First-principles data

RPBE-D3//r²SCAN+rVV10 predicts that Ta(NtBu)(NEt2)3 adsorbed on amorphous InGaZnO4 with 6.9 OH per nm² (coverage 0.43 per nm², intact) (remark: not checked against measurements; one small patch, and a learned potential made the glass; the surface is metastable, as it has a lower form; a bond of the surface opens) has an Ead (negative values indicate attraction to the surface) of -1.53 eV.